Simulation summary

* Pd2PtH2 (No. 119): GGA-PBEsol density 13.17 g/cm³, states at Fermi level 0.274 per eV per atom
* CaTiO3 (R3c): r²SCAN density 3.98 g/cm³, cohesive energy 6.50 eV/atom; vs measured: CaTiO3 (perovskite, orthorhombic (Pcmn), Pnma): density 4.0439 g/cm³ (298 K, X-ray diffraction)